Calculated properties

HSE gives Cd on C's site in C (space group Fd-3m) (charge -1, spin 1/2, about C3v symmetry, nucleus: C with 4 C at 1.52 to 1.55 Å, 2.29 Å from the atom with the most spin, mean of 3 alike) an isotropic ¹³C hyperfine coupling a of 33.8 MHz, an axial ¹³C hyperfine coupling b (A∥ = a + 2b) of 4.47 MHz, a net spin on the atom (in its Voronoi cell) of 0.035 electrons, a net s spin on the atom (in its PAW sphere) of 0.005 electrons and a net p spin on the atom (in its PAW sphere) of 0.022 electrons.
PBEsol on HSE06 geometries gives interstitial Rh in 4H-SiC (space group P63mc) (4H polytype, charge +1, spin 1, about C3v symmetry, nucleus: C with 4 Si at 1.85 to 2.04 Å and 1 Rh at 2.19 Å, 2.19 Å from the atom with the most spin, mean of 3 alike) (remark: the ground state is unsure) an isotropic ¹³C hyperfine coupling a of 12.3 MHz, an axial ¹³C hyperfine coupling b (A∥ = a + 2b) of 2.97 MHz and a net spin on the atom (in its Voronoi cell) of 0.052 electrons.